DFT results

We ran r²SCAN on Ca4N2ClI (R-3m, No. 166) (-2.4% (11-20) biaxial strain) and found that its computed energy gap is 2.5 eV.

When BeCsBrCl2 (Cc, No. 9) is calculated with PBEsol, the mean atomic volume is 31 Å3/atom.

When Zn2HgAsI3 (Pm) (+2.4% biaxial strain in the (010) plane) is calculated with HSE06, the computed min. direct gap is 1.554 eV, the E_strain is 3.740 meV atom⁻¹ and the direction-averaged in-plane stress σip (positive for tension) is 0.657 GPa.

We ran MACE-MPA-0 (machine-learned potential) on GaCuSiO4 (Imma, No. 74) and found that its lowest optical phonon frequency at Γ (imaginary shown as negative) is -78.34 1/cm.

We ran r²SCAN on Pt4ZrMg3 (Im-3m, No. 229) and found that its density of states within about 0.2 eV of the Fermi energy is 0.516 states/eV per atom.

When zincblende BeSe (F-43m, No. 216) is calculated with PBEsol, the mean atomic volume is 17 Å3/atom.

When Al2ZnNi5 (Cmmm, No. 65) is calculated with HSE06, the computed energy gap is 0.0 eV.

When Al3GaInAs5 (Imm2, No. 44) is calculated with PBEsol (remark: doubtful), the direction-averaged optical dielectric constant is 11.19 and the n∞ (orientational average) is 3.346.

We ran r²SCAN on MgHgZn3Te5 (R3m) and found that its mean atomic volume is 31 Å3/atom.

When RbCsSeF6 (P3m1, No. 156) is calculated with PBEsol, the bulk modulus K is 20 GPa.

We ran GFN1-xTB (tight binding) on In4NP2As (R3m) (at 6 GPa) and found that its mean atomic volume is 22 Å3/atom.

When Mo3TaTi2 (P2/m, No. 10) is calculated with PBEsol (remark: without LO-TO splitting), the highest-frequency Γ mode without LO–TO splitting is 258 1/cm.